{"compound": "KCdGeAs2", "space_group": "P-1", "system": "(010) facet, terminated by Cd over 2 As, from the bulk band edges", "method": "HSE06", "CBM depth below vacuum [eV]": 2.7}
{"compound": "YCuS2", "space_group": "P212121", "system": "(011) facet, terminated by Cu over S, from the bulk band edges", "method": "HSE06", "CBM depth below vacuum [eV]": 3.9}
{"compound": "α-Ba2ZrF8", "system": "(011) facet, terminated by F over Ba, F, F and 2 F, from the bulk band edges", "method": "r2SCAN", "CBM depth below vacuum [eV]": 0.7}
{"compound": "K(NH3)2NH2", "space_group": "C2221", "system": "(110) surface, ending in H over H and NH3, from the bulk band edges", "method": "r2SCAN+rVV10", "CBM depth below vacuum [eV]": 1.1}
{"compound": "SrBiMnFeO6", "space_group": "R3", "system": "(11-20) facet, terminated by O over O and O, from the bulk band edges", "method": "r2SCAN+U", "CBM depth below vacuum [eV]": 4.9}
{"compound": "Na3OCl", "space_group": "Pm-3m", "system": "(100) surface, ending in NaCl over Na2O, from the bulk band edges", "method": "r2SCAN", "CBM depth below vacuum [eV]": 1.1}
{"compound": "SrBi2SnS6", "space_group": "R3", "system": "(10-11) surface, ending in half a plane of S over Bi, S and S, from the bulk band edges", "method": "HSE06", "CBM depth below vacuum [eV]": 4.3}
{"compound": "SnSO4", "space_group": "Pnma", "system": "(001) facet, terminated by 2 O over Sn and S, from the bulk band edges", "method": "r2SCAN+rVV10", "CBM depth below vacuum [eV]": 2.6}